DFT results

| compound | case | theory | remark | segregation energy from the same defect in bulk WSi2 (negative if bound) [eV] |
|---|---|---|---|---|
| diffusion of the pair of substitutional S and a vacancy on Si sites along the coincidence interface of tetragonal WSi2(110) with Ti-terminated TiN(111) | matched at 4:9 surface cells, rotated by 0.2°, TiN strained by 1.2% and 0.4% | RPBE | the same calculation in r2SCAN missed its lab check; an idealized interface | -1.85 |
| diffusion of the interstitial H along the (103)[010] symmetric tilt grain boundary in C11b WSi2 | - | r2SCAN | not checked against measurements | -0.07 |